Calculated properties

crystal; space group; functional; bulk modulus [GPa]
RbBaTiNbO6; R3m; DFT-r2SCAN; 104
PdPt3Th2Se8; P-1; r2SCAN+rVV10; 81
ZrTiNb2O6N2; P-1; DFT-r2SCAN; 226
La9Cu4Pd5O18; P4/mmm; DFT-r2SCAN; 147
YTiSbO6; P312; DFT-r2SCAN; 162
Mg3CdSb8; C222; r2SCAN+rVV10; 35
garnet-type Li3Lu3Te2O12; -; DFT-r2SCAN; 141
chalcopyrite BeCN2; -; DFT-r2SCAN; 332